Calculated properties

With BLYP, we obtain for ordered SrCuSi<sub>0.75</sub>Ge<sub>1.25</sub> in No. 8 (remark: doubtful: it includes the strain energy of another functional's geometry) an energy of mixing ΔE<sub>mix</sub> (reference states: SrCuSi<sub>2</sub> and SrCuGe<sub>2</sub>, both in space group Cmcm) of 3.283 meV atom⁻¹.